Calculated properties

PBEsol gives BaNiPdAs2 in P21/m (1 + 1 superlattice) a mean bond length at the Ni site for 4-fold coordination of 2.360 Å and a mean bond length at the Pd site for 4-fold coordination of 2.498 Å.